DFT results

We ran LAK on r2SCAN geometries on an O atom (bonded to 1 Ga and 2 Zn; 2.98 Å from the defect) at interstitial H (charge -1; as a hydroxyl; nearest metals Zn at 2.3 Å, Zn at 2.5 Å, Ga at 2.6 Å, Zn at 2.6 Å and Ga at 2.7 Å) in amorphous InGaZnO4 (remark: such values missed their lab check; a learned potential made the glass; metals trap two of the electrons, and in HSE06 such forms are almost never as stable as charge +1) and found that its ¹⁷O QCC (C_Q) is 2.90 MHz.